Calculated properties

* orthorhombic In₃PAs₂ (#21): BLYP (remark: doubtful: it includes the strain energy of another functional's geometry) total-energy difference E − E(ordered I4̄m2) -0.374 meV/atom